Task: estimate the r2SCAN+rVV10 result for (cyclopentadienyl)trimethoxohafnium adsorbed on clean Mo(110) (supercell area of 1.12 nm²).
Answer: closest Hf···Mo contact, Hf of the molecule to Mo of the surface 2.79 angstrom, closest O···Mo contact, O of the molecule to Mo of the surface 2.07 angstrom, adsorption-induced elongation of the molecule's longest-stretched Hf-O bond 13 % and Bader charge of the adsorbate -0.57 e